We ran r2SCAN+rVV10 on Nb on Ge's site in α-GeSe (Pnma) and found that its closest niobium–selenium distance, charge state -1 is 2.62 Å, its Nb dopant offset from the lattice site at q = -1 is 0.84 Å, its closest niobium–germanium distance, charge state -2 is 2.56 Å and its Nb dopant offset from the lattice site at q = -2 is 0.88 Å.